Crystal; Space group; Case; Method; Remark; Result
bare Cu(111) surface; -; "reaction C4H9S* + NH3 → BuSH + NH2* at a full inhibitor layer of butanethiol (bound by BuSH → C4H9S* + ½ H2; 6.1 per nm²), lateral cell area: 1.48 nm²"; r²SCAN+rVV10; "this method missed its lab check on layers' densities and losses; a higher saddle may lie on the way; other bonds change too"; greatest barrier out of a local minimum on the reaction path 1.22 eV
CH3NCH2 on Al-terminated RuAl(100); -; -; detailed balance with unit sticking on optB88-vdW//rev-vdW-DF2; the same calculation in rev-vdW-DF2 missed its lab check on binding energies; "log10 k_des (s⁻¹) at 200 °C 0.0; log10 k_des (s⁻¹) at 300 °C 3.1; log10 k_des (s⁻¹) at 400 °C 5.2"
interstitial hydrogen in amorphous indium gallium zinc oxide (In:Ga:Zn = 10:1:1); -; Δμ = 0 relative to ½H2, E_F = CBM, sample 7 with 177 atoms; r2SCAN meta-GGA; "a learned potential made the glass; not checked against measurements; the trap may ionise in a larger cell; includes a lasting rearrangement of the glass"; E_form at the most stable site (OH beside 2 trapped e⁻, q = -1) 0.06 eV
the gas-phase reaction Zr(NEt2)4 + NH3 → Zr(NH2)(NEt2)3 + HNEt2; -; -; transition-state theory on r²SCAN-D4//PBE0-D3(BJ); "not checked against measurements; the barrier from the reactants' complex may be much higher"; "log10 of the reaction frequency per molecule (s⁻¹) in 100 Pa of co-reactant at 200 °C -0.8; log10 of the reaction frequency per molecule (s⁻¹) in 100 Pa of co-reactant at 300 °C -0.4; log10 of the reaction frequency per molecule (s⁻¹) in 100 Pa of co-reactant at 400 °C 0.0"
amorphous SiO2 with 4.1 OH/nm²; -; "reaction C3H9Si* + H2 → C3H10Si + H* at a full inhibitor layer of (dimethylamino)trimethylsilane (bound by SiMe3(NMe2) + H* → SiC3H9* + C2H7N; 2.8 per nm²), 1.45 nm² surface unit cell, gas-phase pressure of 10 Pa"; transition-state theory on HSE06-D3(BJ)//r²SCAN+rVV10; "r2SCAN+rVV10 missed its lab check on layers' densities and losses; one patch of a glass that a learned potential made; the slab has a lower form"; "Arrhenius activation energy of the reaction from the adsorbed state at 250 °C 2.46 eV; log10 of the rate constant from the adsorbed state in s⁻¹ at 250 °C -14.6; log10(k_−1/s⁻¹) for the reverse step at 250 °C -3.8; log10[k_des(product) (s⁻¹)] at 250 °C 12.7; lg of the reactive collision probability at the surface at 250 °C -26.3"
decomposition of adsorbed CH2CCH to adsorbed CH2C and adsorbed CH on Al/Rh-terminated RhAl(110); -; -; r²SCAN+rVV10//rev-vdW-DF2; the same calculation in rev-vdW-DF2 missed its lab check; E_a from the adsorbed reactant 1.89 eV
amorphous InGaZnO4; -; "H atom (neighbours Ga at 1.69 Å (which has 4 O), In at 2.21 Å (5 O); nearest O at 2.42 and 2.55 Å) at an O vacancy holding two H (charge +2; as one H on metal and a hydroxyl; the missing O was bonded to 1 In and 2 Ga; nearest metals Ga at 1.9 Å, Ga at 2.1 Å, In at 2.3 Å, Zn at 2.9 Å and Zn at 3.1 Å)"; r2SCAN meta-GGA; "such values missed their lab check, which had only other elements; a learned potential made the glass; includes a lasting rearrangement of the glass"; "²H quadrupolar coupling constant (C_Q) 0.054 MHz; asymmetry parameter of the nuclear quadrupole interaction 0.22"
charge-compensated Al/Sc co-doped polar orthorhombic Hf0.5Zr0.5O2 (Pca2_1) with Al on 6.25% and Sc on 6.25% of cation sites and vacancies on 3.12% of O sites; -; no applied stress, random alloy modelled by one Hf14Zr14Al2Sc2O62 SQS, single-domain, axis convention: 1 the longest axis, 3 parallel to P on the fluorite-referenced branch; r²SCAN+rVV10; a more distorted form of the stress-free polar phase is lower; "clamped-ion contribution to the piezoelectric constant e33 0.57 C/m2; e33^int -2.61 C/m2; clamped-ion C33 439 GPa"
bond cleavage in isolated AlH(SH)⁻ giving AlH + SH⁻; -; -; ωB97M-V//ωB97X-D3(BJ); not checked against measurements; dissociation energy at 0 K 1.81 eV
gaseous B(NMe2); -; name: (dimethylamido)boron; binary-encounter-Bethe (BEB) theory on Hartree-Fock orbitals with an ωB97M-V threshold; not checked against measurements; "peak electron-impact TICS 9.39 Å²; electron energy E_max at peak ionization cross section 74 eV"
In-site-doped InAs (F-43m) with 5.6×10²⁰ Ge atoms per cm³ (3.12% of that sublattice); -; non-SOC calculation, ordered array of charge-neutral dopants, undoped r2SCAN+rVV10 cell parameters; HSE06 on r²SCAN geometries; "this method missed its lab check; the sampled k-points may miss some valleys"; "optical band gap widening (undoped host, same electron concentration, jellium background) 1.449 eV; optical mass of the pristine host at the same free-electron density with compensating jellium 0.229 mₑ; unscreened plasma energy E_p of the undoped host with an equal conduction-electron density on a uniform positive background 1.83 eV"
MoP; P-6m2; freestanding 1.43 nm (0001) film, 9 atomic layers, symmetric Mo termination; r2SCAN meta-GGA; -; "relaxed interlayer distance between layers 1 and 2 from the top 1.395 Å; relaxed interlayer distance between layers 2 and 3 from the top 1.687 Å; relaxed interlayer distance between layers 3 and 4 from the top 1.578 Å"
AlN (10-10) facet with one Al–NH2 bond per top Al and one N–H bond per top N; -; reaction NH2* + aniline → NHPh* + NH3 (surface group's replacement), periodic cell with a 0.93 nm² cross section; r²SCAN+rVV10; -; "E_HOMO − E_vac of the slab before the reaction step -5.28 eV; slab LUMO energy relative to vacuum before the reaction step -1.14 eV; change in the slab's outward dipole per supercell on going from the initial surface to the saddle point -0.18 e Å; Hirshfeld atomic charge q of the Al reaction center at the transition state 0.47 e"
free-standing (101) slab of polar orthorhombic (Pca21) HfO2 with 8 cation layers; -; polar c axis, 1 O replaced by N on the positive surface and 1 by F on the negative surface per 36 Å² cell; one-shot HSE06 on r²SCAN+rVV10 orbitals and geometries; "this method missed its lab check; the k-mesh can miss a band edge"; "ionisation potential from the bulk valence band maximum at the positively polarised face 7.62 eV; ionization energy from the bulk VBM at the negative polar surface 8.34 eV"
the reaction MoCl* + H* → Mo* + HCl* on Si-terminated hexagonal MoSi2(10-11); -; -; harmonic transition-state theory on RPBE//rev-vdW-DF2; the saddle is mainly another motion than the bond's breaking; "log₁₀(k_1/s⁻¹), forward step, per site with θ = 1 for each adsorbed reactant, T = 200 °C -9.6; log₁₀(k_1/s⁻¹), forward step, per site with θ = 1 for each adsorbed reactant, T = 300 °C -5.3; log₁₀(k_1/s⁻¹), forward step, per site with θ = 1 for each adsorbed reactant, T = 400 °C -2.4; lg(k_rev/s⁻¹) at 300 °C, site-normalised, unit coverages 12.2"
cleavage of iodine from surface-bound SiBr3I, with SiBr3 and I both staying adsorbed, on tetragonal WSi2(112) terminated by silicon; -; -; r²SCAN+rVV10//rev-vdW-DF2; "the same calculation in rev-vdW-DF2 missed its lab check; an adsorbate has partly split"; E_a from the adsorbed reactant 0.30 eV